Computed values

We ran r2SCAN+D3(BJ) on a 2D sheet of monoclinic W₂MoS₅Se in Cm (2-layer slab) and found that its mean nearest-neighbour distance is 2.414 Å, its out-of-plane distance between the outermost atoms is 9.571 Å and its average spacing between adjacent layers is 6.279 Å.
When orthorhombic K₃B₂Ta₂NbO₁₂ in Amm2 is calculated with r2SCAN, the electron effective mass m* is 0.65 m₀.
When CaAl2 in I41/amd is calculated with LDA, the density of states N(E) averaged over approximately EF ± 0.4 eV is 0.519 states/eV per atom.
We ran PBE on phosphorus replacing selenium in orthorhombic ordered SnS₁.₅Se₀.₅ in Imm2 (substituted fraction x = 1/4) and found that its ΔE_sub is 1.74 eV.
We ran PBEsol on HfZrTiSiO8 in I-4m2 (remark: doubtful: it includes the strain energy of another functional's geometry) and found that its ΔH_mix relative to HfZrSi₂O₈ (I4̄m2) and HfZrTi₂O₈ (I4̄m2) is 8.073 meV per atom.
We ran LDA on phosphorus replacing selenium in trigonal SnSSe in P3̄m1 (-0.8% biaxial strain in the (0001) plane (indexed on the ordered cell), 1 in 8) (remark: doubtful: the moment doesn't fit the electron count, so bands are partly filled on this k-mesh) and found that its total magnetic moment per cell is 0.778 μ_B and its max. atomic spin moment ms is 0.283 μ_B.
We ran PBEsol on a 2D sheet of WReMoS₃Se₃ and found that its mean nearest-neighbour distance is 2.412 Å, its out-of-plane distance between the outermost atoms is 3.349 Å, its lattice parameter along the a axis is 3.188 Å, its unit-cell parameter b is 16.87 Å, its average distance from Mo to its 6 nearest neighbors is 2.443 Å and its average distance from Re to its 6 nearest neighbors is 2.476 Å.
Experimentally, SnS2 (P-3m1) has an electron affinity of 4.16 eV (single crystal, 300 K, slight surface contamination, possible band bending, XPS and IPES). We ran LDA on a 2D sheet of 2H-tin disulfide in P3̄m1 (4-layer slab) and found that its EA is 5.41 eV.
We ran PBEsol on cubic W₃Au in Fm3̄m (remark: doubtful: the cell and its end members may not have kept one structure) and found that its ΔE_mix vs. Im3̄m W and Im3̄m Au is 546.3 meV per atom.
When neutral silver on the lithium site (next to 4 Al and 4 Li) in cubic Li₂AgAl in F4̄3m (32 atoms per supercell, pure elements as reference) is calculated with WC (remark: doubtful), the formation energy E_f is -0.08 eV.
We ran PET-MAD-S 1.6 (machine-learned potential) on monoclinic ordered In₀.₈Al₀.₂P₀.₆As₀.₄ in Cm and found that its V/N is 25.7 Å^3/atom.
We ran r2SCAN+SOC on a 2D sheet of monoclinic TiSnSe₄ in P2/m (4-layer slab) and found that its work function is 5.90 eV.
When the (010) face of orthorhombic ordered Ge₀.₂₅Si₀.₇₅ in Pmn2₁ (7.8 Å slab, dangling bonds saturated with H) is calculated with HSE06@PBE, the calculated E_gap is 1.83 eV.
When NaF (Fm-3m) is measured, the band gap is 12.0 eV (NaCl structure, approximate value). We ran PBE on rock salt sodium fluoride and found that its calculated largest eigenvalue gap in the neighborhood of the Fermi level is 6.259 eV and its calculated HOMO-LUMO gap is 6.259 eV.
When vanadium replacing zirconium in a sheet of TiZrNTe₂ (substituted fraction x = 1/7) is calculated with PBEsol, the lattice parameter along the a axis is 3.347 Å, the out-of-plane distance between the outermost atoms is 6.380 Å, the average nearest-neighbor distance at the 3-coordinate dopant site is 2.132 Å and the per-atom area change ΔA/A0 is -0.883 %.
When a 2D sheet of rhombohedral GeSb₂Te₄ (GST124) in R3m (1 layer thick) is calculated with rev-vdW-DF2, the calculated E_gap is 0.38 eV.
When the (110) surface of chalcopyrite ZnGeP2 in I-42d (7.8 Å film) is calculated with LDA, the surface energy per unit area is 1.00 J/m2.
We ran r2SCAN on Ga substituting for B in Th3B2C3 in P2/m (1 in 8) and found that its lattice parameter along the a axis is 3.725 Å, its unit-cell parameter b is 3.826 Å, its lattice parameter c is 9.361 Å, its average distance from the impurity site to its closest neighbour is 1.921 Å and its relative change in mean atomic volume is 1.370 %.
We ran SevenNet-l3i5 (machine-learned potential) on a neutral titanium-site vacancy in cubic strontium titanate in Pm3̄m (40 atoms per supercell, pure elements as reference) and found that its formation energy E_f is 14.47 eV.
We ran PBE on orthorhombic LiO₄Cl in Cmcm and found that its electron effective mass m* is 0.84 m₀.
When monoclinic Ga₂AlAs₃ in Cm is calculated with r2SCAN+D3(BJ), the calculated largest eigenvalue gap in the neighborhood of the Fermi level is 1.153 eV and the calculated HOMO-LUMO gap is 1.153 eV.
When a neutral silicon-site vacancy in cubic MoMn₂Si in Fm3̄m (simulation box of 32 atoms) is calculated with PBEsol, the total magnetic moment per cell is 3.757 μ_B and the max. atomic spin moment ms is 0.369 μ_B.
When trigonal CrHf₂CN₂ in P3m1 is calculated with PET-OMat-S (machine-learned potential), the formation energy is -1.15 eV/atom.
We ran PBE+D3(BJ) on monoclinic BiSbBr₆ in C2 and found that its calculated density is 4.841 g/cm3, its mean nearest-neighbour distance is 2.835 Å, its lattice parameter along the a axis is 7.067 Å, its unit-cell parameter b is 12.24 Å, its lattice parameter c is 6.831 Å and its interaxial angle β in the conventional cell is 109.9 deg.